Simulation summary

| Compound | Space group | Case | Functional | Remark | Result |
|---|---|---|---|---|---|
| La<sub>5</sub>Ru<sub>2</sub>Sn intermetallic | I4/mcm, no. 140 | (101)-oriented surface, outermost layer La, subsurface La and Ru | r2SCAN | - | work function 2.30 eV |
| CaLaFe2O6 | Pmn21 | (001) surface, ending in 2 O over O | r2SCAN | - | mean surface energy 1.14 J/m²; mean tensile surface stress averaged over directions 1.9 N/m |
| hexagonal Y(OH)<sub>3</sub> | - | V<sub>O</sub> | HSE06 | further charges may be stable | transition level above valence band (+2/0) 3.02 eV; transition level below conduction band (+2/0) 2.53 eV |
| InGa3N4 | Cm | neutral Ga vacancy, site 2a at 0.25 0 0.58, Ga-rich | r2SCAN | - | unrelaxed formation energy 8.06 eV; change of net moment 1 μB |